DFT results

Ni at the Σ13 (431)[-111] symmetric tilt grain boundary in fcc Cu, substituting for Cu, 3.07 solute atoms per nm² by r2SCAN (remark: the solute's site lies off the boundary plane) => minimum Ni–Cu separation 2.41 Å, Bader charge on the nickel solute -0.09 e, GB expansion along the plane normal, referenced to the clean GB -0.03 Å